Calculated properties

monoclinic Na₂ZnB₆O₁₁ [C2/c, no. 15] | DFT (r2SCAN) | compression modulus: 61 GPa